[r²SCAN] NASICON sodium zirconium phosphate: compression modulus = 94 GPa
[r2SCAN+rVV10] Tl₄HgBr₆ (P4/mnc): compression modulus = 22 GPa
[r²SCAN] Sr₃IrO₆ (R3̄): compression modulus = 100 GPa
[r²SCAN] Ca₈AuZn₂ (C2/m): compression modulus = 26 GPa
[r²SCAN] Ti3Fe4Si4 (Immm): compression modulus = 152 GPa
[r²SCAN] ScZrP₂ (R3̄m): compression modulus = 121 GPa
[r²SCAN] ErAuIn (P6̄2m): compression modulus = 97 GPa
[r²SCAN] LaYCo₂Si₄ (Pm): compression modulus = 123 GPa
[r²SCAN] MoCrP₂ (P6₃/mmc): compression modulus = 137 GPa
[r²SCAN] Rh₃Sb (Pm3̄m): compression modulus = 227 GPa
[r²SCAN] Sc₃ZnAl₃ (Imm2): compression modulus = 83 GPa
[r²SCAN] Sc₂Pd₆B (R3̄m): compression modulus = 166 GPa
[r²SCAN] Cu₈Zn₂Al (C2/m): compression modulus = 148 GPa
[r²SCAN] Pt2RhSb (P4/mmm): compression modulus = 216 GPa
[r²SCAN] Zr₂MnRh (P4/mmm): compression modulus = 116 GPa
[r²SCAN] YSc₆Se₈ (Fm3̄m): compression modulus = 76 GPa
[r²SCAN] WC-type zirconium monosulfide: compression modulus = 147 GPa
[r²SCAN] BaNb₂O₃(PO₄)₂ (R3̄c): compression modulus = 47 GPa
[r2SCAN+rVV10] C₁₄H₃₂I₄P₂Se₂ (P1̄): compression modulus = 11 GPa
[r²SCAN] HfPdIn (P6̄2m): compression modulus = 141 GPa
[r²SCAN] Zr₇Pt₃ (P6₃mc): compression modulus = 114 GPa
[r²SCAN] Ni₂CuGe₄ (R3̄m): compression modulus = 121 GPa
[r²SCAN] HfZrZnN (Cmcm): compression modulus = 155 GPa
[r²SCAN] Sr₂Ni₄GeP₃ (P4mm): compression modulus = 66 GPa